Calculated properties

Compound & Symmetry & Theory & Result \\
\hline
Ba2Pd3Ga4Sn & P-4m2 & DFT-r2SCAN & principal EFG component V$_{zz}$ at the Ba site 1.72 ×10²¹ V/m²; EFG asymmetry parameter η at the Ba site 0.25; absolute value of eQV_zz/h at the barium nucleus 9.82 MHz; highest-frequency Ba NQR line 4.96 MHz; principal EFG component V$_{zz}$ at the Sn site -12.5 ×10²¹ V/m²; EFG asymmetry parameter η at the Sn site 0.00 \\
rhombohedral Y$_{3}$O$_{3}$Se & R$\bar{3}$ & DFT-r2SCAN & principal EFG component V$_{zz}$ at the Y site 2.89 ×10²¹ V/m²; EFG asymmetry parameter η at the Y site 0.65; principal EFG component V$_{zz}$ at the O site -1.55 ×10²¹ V/m²; EFG asymmetry parameter η at the O site 0.45; absolute value of eQV_zz/h at the oxygen nucleus 0.960 MHz; highest-frequency O NQR line 0.278 MHz \\
Mg2Co12P7 & P-6 & DFT-r2SCAN & bulk elastic modulus 204 GPa \\
orthorhombic RbCoPuS$_{3}$ & Cmcm & DFT-r2SCAN & magnitude of the Co spin magnetic moment with spin-orbit coupling 2.14 Bohr magnetons; magnitude of the Pu spin magnetic moment with spin-orbit coupling 4.16 Bohr magnetons \\
double perovskite Cs$_{2}$NaYbCl$_{6}$ & - & r²SCAN+rVV10 & electron DOS effective mass 16 m_0; conduction band effective density of states N$_{c}$ at 300 K 1.6e+21 per cm³; hole effective mass 4.9 m_0; m$_{dh}$* 8.8 m_0; N$_{V}$ (300 K) 6.6e+20 per cm³; valence-band separation E$_{v1}$ − E$_{v2}$ within the VBM spin channel 0.00 eV \\
hexagonal SrPt$_{2}$P & P6$_{2}$22 & DFT-r2SCAN & mean atoms-in-molecules (AIM) basin volume for Sr 17.6 Å^3; mean atoms-in-molecules (AIM) basin volume for Pt 22.6 Å^3; mean atoms-in-molecules (AIM) basin volume for P 16.6 Å^3 \\
triclinic C$_{15}$H$_{14}$CuIN$_{6}$O$_{2}$ & P$\bar{1}$ & r²SCAN+rVV10 & electron band mass 9.60 m_0 \\
monoclinic MnAu$_{4}$Al & C2/m & DFT-r2SCAN & elastic constant C$_{11}$ 194 GPa; elastic constant C$_{12}$ 128 GPa; elastic constant C$_{13}$ 109 GPa; elastic constant C$_{22}$ 150 GPa; elastic constant C$_{23}$ 134 GPa; elastic constant C$_{33}$ 167 GPa \\
trigonal Ag$_{2}$FeF$_{8}$ & P$\bar{3}$m1 & r²SCAN+U & volume per atom 13.6 Å³/atom \\
rhombohedral Sc$_{3}$MoRu$_{4}$ & R$\bar{3}$m & DFT-r2SCAN & principal EFG component V$_{zz}$ at the Mo site -1.05 ×10²¹ V/m²; EFG asymmetry parameter η at the Mo site 0.00; absolute value of eQV_zz/h at the molybdenum nucleus 0.559 MHz; highest-frequency Mo NQR line 0.168 MHz \\
hexagonal dimolybdenum nitride & P6$_{3}$/mmc & DFT-r2SCAN & average net Bader charge per Mo atom 0.70 e; average net Bader charge per N atom -1.41 e \\
trigonal SrCo$_{2}$F$_{6}$ & P$\bar{3}$1m & r²SCAN+U & bulk elastic modulus 75 GPa \\
Pb2PaBr8 & C2/m & r²SCAN+rVV10 & principal EFG component V$_{zz}$ at the Pb site -39.9 ×10²¹ V/m²; EFG asymmetry parameter η at the Pb site 0.73 \\
cubic Nb$_{2}$Rh$_{6}$B & Fm$\bar{3}$m & DFT-r2SCAN & volume per atom 13.8 Å³/atom \\
monoclinic MnNiAs$_{6}$ & C2/m & DFT-r2SCAN & bare plasma frequency ω$_{pl}$ 2.91 eV; rms Fermi velocity ⟨v_F²⟩^(1/2) 3.73 ×10⁵ m/s; bulk resistivity × electron mean free path 23.9 ×10⁻¹⁶ Ω m²; min. plasma freq. 2.77 eV; maximum plasma energy ħω_p 3.10 eV; ρλ product along the best axis 21.3 ×10⁻¹⁶ Ω m² \\
hexagonal CeCuGe & P6$_{3}$/mmc & DFT-r2SCAN & unscreened free-electron (Drude) plasma energy 1.54 eV; lowest unscreened intraband plasma energy over electric-field directions 0.75 eV; lowest bulk plasmon energy 13.90 eV; fraction of incident sunlight absorbed by an opaque specimen 51 %; fraction of daylight transmitted by a 10-nm-thick film 31 %; energy width ΔE of the hyperbolic window 0.00 eV \\